According to HISS, the (001) surface of Ru6Ta5Zr in P2/m (d_slab = 20.4 Å) has a calculated band gap of 0.00 eV.
At the BEEF-vdW level, Ir3B2 in Fdd2 shows a density of states within about 0.2 eV of the Fermi level of 0.575 states/eV per atom.
At the DFT (r2SCAN) level, a neutral Co vacancy in ZnCoZr2 in P4/mmm (32-atom supercell) shows a density of states within about 0.4 eV of the Fermi level of 0.717 states/eV per atom, a spin polarisation near the Fermi level of 5.71 %, a net spin moment of the cell of 0.981 μB and a largest spin moment on one atom of 1.604 μB.
According to r²SCAN+rVV10, vanadium incorporated on the Ta sublattice in TaO2 in I4_1/a (substituted fraction x = 1/8) (remark: doubtful: it includes the strain energy of another functional's geometry) has a substitution energy of -0.47 eV.